{"compound": "Mg6CdZnO8", "space_group": "P4/mmm", "system": "holes", "method": "HSE06+SOC", "highest power factor over relaxation time (300 K) [×10¹⁰ W/(m K² s)]": 6.9, "highest power factor over relaxation time (600 K) [×10¹⁰ W/(m K² s)]": 13, "highest power factor over relaxation time (900 K) [×10¹⁰ W/(m K² s)]": 19}
{"compound": "PbUO4", "space_group": "Pbcm", "system": "holes", "method": "r²SCAN+SOC", "Seebeck coefficient at 600 K (doping 1e+18 per cm³) [μV/K]": 586, "Seebeck coefficient at 600 K (doping 1e+19 per cm³) [μV/K]": 388, "Seebeck coefficient at 600 K (doping 1e+20 per cm³) [μV/K]": 199, "Seebeck coefficient at 600 K (doping 1e+21 per cm³) [μV/K]": 54}
{"compound": "Hf2N2S", "space_group": "Immm", "method": "DFT-r2SCAN", "cohesive energy with spin-orbit coupling [eV/atom]": 6.86}
{"compound": "RuAsTe", "space_group": "P21/c", "system": "mobile holes (h⁺)", "method": "r²SCAN+SOC", "remark": "The undoped crystal's own electrons and holes change the coefficient by 10 μV/K or more up to 10¹⁹ per cm³ at 900 K, and the second set's often at heavier doping and lower temperature too. Those values hang on the gap, and on giving electrons and holes the same relaxation time. r2SCAN usually makes a gap too narrow. HSE06 gives these bands a gap of 1.60 eV", "Seebeck coefficient at 900 K (doping 1e+18 per cm³) [μV/K]": 312, "Seebeck coefficient at 900 K (doping 1e+19 per cm³) [μV/K]": 585, "Seebeck coefficient at 900 K (doping 1e+20 per cm³) [μV/K]": 397, "Seebeck coefficient at 900 K (doping 1e+21 per cm³) [μV/K]": 207}